Calculated properties

ωB97X-D3(BJ) run on gaseous Ga(CH2tBu)Cl2⁺, doublet, cation of: dichloro(neopentyl)gallium finished: zero-point energy = 4.111 eV
r2SCAN+rVV10 run on bare Mo(110), reaction [C4H9S]* + MoOCl4 → Cl* + [C4H9S]MoOCl3* at a full inhibitor layer of butanethiol (bound by BuSH → C4H9S* + ½ H2; 5.9 per nm²), 1.54 nm² cell (remark: not checked against measurements) finished: energy of the adsorbed products relative to the separated reactants = -2.31 eV, reaction energy from the separated reactants to the separated products = 0.91 eV
PBEsol on HSE06 geometries run on monoclinic HfO2 (space group P21/c), vacancy of O, charge -2, spin 1, on the O site with 4 Hf at a mean 2.20 Å, about C1 symmetry, nucleus: Hf with 6 O at 2.10 to 2.26 Å, with the most spin (remark: the ground state is unsure) finished: Voronoi spin population of the atom = 0.334 electrons
rev-vdW-DF2 run on NH2NH* on Ir(111) at an acac precoverage of 1.9 nm⁻², 1.61 nm² cell, acac: acetylacetonate (remark: this method missed its lab check on clean surfaces; the clean surface's cell may differ in width) finished: change in E_ads with respect to the pristine surface (positive = less strongly bound) = 0.36 eV
HSE06 ΔSCF on r2SCAN+rVV10 geometries run on pristine am-InGaZnO4 surface, N atom (in H8NSi3; bonded to 3 Si, and to Zn of the surface) of reacted trisilylamine (split into H8NSi3 (on O and Zn) and H (on Ga)), surface concentration Γ = 0.86 nm⁻² (remark: not checked against measurements; one small patch, and a learned potential made the glass; other products may be lower) finished: ΔEB(N 1s) relative to N bound to 3 Si in SiH3(NSi2H6)(g) = 0.86 eV
LC-ωPBE-D3(BJ)/SMD//B3LYP-D4 with no outer waters run on aqueous equilibrium [TaO(OH)4(H2O)]⁻ + C6H6O2 ⇌ [TaO(C6H4O2)(OH)2(H2O)]⁻ + 2 H2O, ligand, in any protonation state: catecholate (remark: not checked against measurements, and ωB97M-V/SMD's mean absolute error on binding constants is 8.1 log units) finished: common logarithm of the reaction equilibrium constant at 25 °C = 9.5
r2SCAN + Boltzmann transport run on HfCo2Si2 (space group I4/mmm, tetragonal) (remark: this method missed its lab check) finished: ρa(295 K), phonon-limited = 17.9 μΩ-cm, phonon-limited electrical resistivity along c at 295 K = 7.38 μΩ-cm, average electrical resistivity over crystal directions at 295 K, phonon scattering only = 12.2 μΩ-cm
ωB97M-V/C-PCM//B3LYP-D4 run on ethylenediamine-assisted hydrolysis of the Si–Si bond in the silicon cluster model Si(SiH3)2(OH)-SiH3 in aqueous solution, 1 M etchant, 3 more waters treated explicitly, associative channel (remark: this method missed its lab check) finished: G_rel of the product complex (25 °C, reference: infinitely separated reactants) = -78.0 kJ/mol
transition-state theory with Eckart tunneling on ωB97M-V//ωB97X-D3(BJ) run on gas-phase abstraction Ir(MeCp)(chd) + CH3 → Ir(cyclo[CH2CHCHCHCHCH])(MeCp) + CH4, chd: 1,3-cyclohexadiene (remark: not checked against measurements) finished: log10 k at 100 °C (high-pressure limit, k in cm³ molecule⁻¹ s⁻¹) = -17.9, log10 k at 200 °C (high-pressure limit, k in cm³ molecule⁻¹ s⁻¹) = -17.1, log10 k at 300 °C (high-pressure limit, k in cm³ molecule⁻¹ s⁻¹) = -16.5, log10 k at 400 °C (high-pressure limit, k in cm³ molecule⁻¹ s⁻¹) = -16.0
r2SCAN-D4//rev-vdW-DF2 run on solid Cu(C8H5F3NO)2 (C8H5F3NO has SMILES [O-]C(=Cc1ccccn1)C(F)(F)F), molecular solid, P-1, 2 f.u. per primitive cell (remark: the same calculation in rev-vdW-DF2 missed its lab check on differences between like compounds; melting and decomposition are ignored; this method overstates metal-organics' vapor pressures, on average over tenfold) finished: common logarithm of the equilibrium vapor pressure in Pa at 25 °C = -6.4, common logarithm of the equilibrium vapor pressure in Pa at 125 °C = -0.2, common logarithm of the equilibrium vapor pressure in Pa at 175 °C = 1.8, common logarithm of the equilibrium vapor pressure in Pa at 225 °C = 3.5, sublimation temperature at 1 Torr vapor pressure = 456 K
DFT-r2SCAN run on alpha-quartz silica (space group P3221, trigonal), C_i, lowest formation energy configuration for each q (remark: not checked against measurements) finished: acceptor level (0/-) above Ev = 4.71 eV, dε(0/-1)/dP, referenced to the VBM = -62 meV/GPa, pressure coefficient of EC − ε(0/-1) = 155 meV/GPa
transition-state theory on HSE06-D3(BJ)//r2SCAN+rVV10 run on a-Al2O3 with 7.2 F/nm², reaction F* + MoOCl4 → Cl* + MoOFCl3, supercell area 1.11 nm², p_gas = 10 Pa (remark: r2SCAN+rVV10 missed its lab check on sticking probabilities; a lower path may exist; includes a rearrangement of the surface; one patch of a glass that a learned potential made; the slab has a lower form) finished: Arrhenius activation energy at 250 °C, relative to the adsorbed state = 0.99 eV, common logarithm of the forward reaction rate coefficient (per second, from the adsorbed state) at 250 °C = 2.2
scalar-relativistic PBE0 run on molybdenum–mercury neutral-atom pair in isolation, lowest-energy spin-unrestricted solution found (remark: unlike r2SCAN's) finished: 2M_S at R = 0.9 Å = 2, 2M_S at R = 1.3 Å = 2
r2SCAN + a Boltzmann size-effect model run on C49 titanium disilicide (space group Cmcm, orthorhombic), (110)-oriented single crystal, current in the (110) plane at 90° to [001], completely diffuse boundary scattering at the surfaces (remark: not checked against measurements; its bulk resistivity comes from a calculation that missed its lab check) finished: ρ_film (5 nm, 295 K) = 75.8 μΩ-cm, ρ_film (10 nm, 295 K) = 56.6 μΩ-cm, ρ_film (20 nm, 295 K) = 46.0 μΩ-cm
r2SCAN+rVV10 run on isolated slab with 6 metal-atom layers built from bulk P21/c Hf0.5Zr0.5O2 in the (100) orientation, alternating Hf/Zr layers, NH substituted for O at 2 site(s) per 27 Å² cell on each side (remark: not checked against measurements) finished: mean bond length of N bound to 4 cations (inside the film) = 2.12 Å, mean Bader charge of N bound to 4 cations (inside the film) = -1.66 e
CCSD(T)//ωB97X-D3(BJ) run on the gas-phase dissociative ionization e⁻ + InHBr → InBr + H⁺ + 2 e⁻ (remark: not checked against measurements) finished: thermochemical threshold at 0 K = 14.35 eV